Calculations on In4Al2AsSb5 in P3m1, #156 with r2SCAN+D3(BJ) yield an energy of formation of -0.22 eV per atom.

With r2SCAN+D3(BJ), we obtain for AgZnScSe3 in Cm, #8 (remark: doubtful) a mean electron mass of 0.34 electron masses.

With DFT (r2SCAN), we obtain for In2PBi in I-42d, #122 a lowest optical phonon at the zone centre (negative if imaginary) of 36.32 cm⁻¹, a mean lattice thermal conductivity at 300 K of 6.059 W/(m K), a lattice thermal conductivity across the c axis at 300 K of 6.381 W/(m K), a lattice thermal conductivity along the c axis at 300 K of 5.413 W/(m K) and a mean lattice thermal conductivity at 300 K with a single isotope of each element of 6.064 W/(m K).

With DFT (PBEsol), we obtain for Cd2SnSiP4 in I-4 (+2.4% biaxial strain in the (110) plane, other dimensions held) (remark: doubtful) a static permittivity of 15.5.

Calculations on HfTi2GeO8 in Imm2, #44 with hybrid DFT (HSE06) yield an energy of formation of -2.94 eV per atom.

With DFT (r2SCAN), we obtain for Ti3GaB in Cmcm, #63 an energy of formation of -0.52 eV per atom.

With TASK, we obtain for Ga2Al2As3P in R3m a computed band gap of 2.15 eV.

Calculations on MnAlSn in Pnma, #62 ((001) plane strained biaxially by -1.6%) with PET-OMat-S (machine-learned potential) (remark: without LO-TO splitting) yield a top optical phonon of 344 cm⁻¹.